Calculated properties

1. Nb5P4 (space group I4/m): r²SCAN mean interband ε2 from 800 to 2500 nm 37
2. YHf4Ru5 (space group P4/mmm): r²SCAN mean interband ε2 from 800 to 2500 nm 21
3. TiZnSn (space group Amm2): r²SCAN mean interband ε2 from 800 to 2500 nm 30
4. CaRh2Al10 (space group Cmcm): r²SCAN mean interband ε2 from 800 to 2500 nm 41